Calculated properties

HCHO* → CH2* + O* on the N-terminated ε-TaN(10-11) surface | rev-vdW-DF2 | C-O bond length in the transition state (breaking bond) 1.99 Å | magnitude of the imaginary frequency at the transition state in the rigid-slab approximation 523 cm-1 | total net Bader charge of the adsorbed species in the TS geometry -1.35 e | zero-point vibrational energy correction to the forward reaction barrier -0.09 eV
the reaction CH3OH* → CH3* + OH* on Ru(0001) precovered with 1.3 dmpd per nm², 1.59 nm² cell, dmpd: 2,4-dimethylpentadienyl | rev-vdW-DF2 (remark: a structure isn't fully relaxed) | C-O bond length in the transition state (breaking bond) 2.58 Å | magnitude of the imaginary frequency at the transition state in the rigid-slab approximation 139 cm-1 | total net Bader charge of the adsorbed species in the TS geometry -0.52 e | zero-point vibrational energy correction to the forward reaction barrier -0.21 eV
the reaction HCOOH* → HCO* + OH* on Ir(211) precovered with 12.8 F per nm², 1.09 nm² cell | rev-vdW-DF2 (remark: the barrier may be too high, as the path starts above the reactants' lowest state; the layer rearranges into a higher form than its reference, and a lower one may exist) | C-O bond length in the transition state (breaking bond) 1.87 Å | magnitude of the imaginary frequency at the transition state in the rigid-slab approximation 293 cm-1 | total net Bader charge of the adsorbed species in the TS geometry -0.24 e | zero-point vibrational energy correction to the forward reaction barrier -0.06 eV
surface reaction CC(O)CHC(CF2)O* → CCCHC(CF2)O* + O* over θ-CuAl2(101) (Al/Cu termination) | rev-vdW-DF2 | C-O bond length in the transition state (breaking bond) 1.97 Å | magnitude of the imaginary frequency at the transition state in the rigid-slab approximation 373 cm-1 | total net Bader charge of the adsorbed species in the TS geometry -3.88 e | zero-point vibrational energy correction to the forward reaction barrier -0.05 eV